Simulation summary

When interstitial H near the interface of SiO2 on the polar faces of 4H-SiC (2.4 Å into the 4H-SiC from interface 2, the C face, (000-1), of 4H-SiC against SiO2, bonded to 1 C + 1 Si at charge +1, bonded to 1 C at charge -1) is calculated with HSE06 (remark: one site in one model; this method missed its lab check), the trap energy ET − EV for the 0/-1 transition, with respect to the a-SiO2 valence band is 4.46 eV and the depth of the (0/-1) defect level below the conduction band edge of amorphous SiO2 is 3.01 eV.